{"formula": "Rb3Y3Se4S2", "sg": "Cmcm", "xc": "HSE06 hybrid DFT", "calculated band gap [eV]": 2.99}
{"formula": "triclinic ZnFe2(SeO4)4", "sg": "P-1", "xc": "r2SCAN+U", "V/N [Å3/atom]": 15.7}